DFT results

A Sb-for-Pb substitution (site 2 of 2) in Pb2ZrTiO6 (R3m) (1/8 substitution) was studied in DFT (PBEsol) (remark: doubtful), where its net magnetic moment of the simulation cell (spin only) equals 0.169 μ_B and its maximum local spin moment equals 0.039 μ_B.
Within HSE12s, a Mn-for-vanadium substitution in MgV2O4 (I41/amd) (1/8 substitution) (remark: not the ground state) is found to have a net magnetic moment of the simulation cell (spin only) of 18 μ_B and a maximum local spin moment of 3.694 μ_B.